Computed values

With ωB97M-V//ωB97X-D3(BJ), we obtain for the reaction Nb(OH)₂⁺(g) → Nb(OH)⁺(g) + OH(g) (remark: not checked against measurements) a fragmentation energy at 0 K of 5.08 eV.
With r2SCAN+rVV10, we obtain for a cluster of 6 Cu atoms on the bare GaAs(110) surface (most stable isomer not lying flat on the surface) (remark: an atom lies within the surface) a shortest intracluster Cu–Cu distance of 2.44 angstrom, a d_min to surface Ga of 2.35 angstrom, a total Bader charge of the cluster of 0.62 e, a Σm_Hirshfeld over the cluster atoms (spin only) of 0.0 μ_B and a metal–support adhesion energy of the whole cluster, with the free cluster held in its adsorbed shape (positive if bound) of 10.85 eV.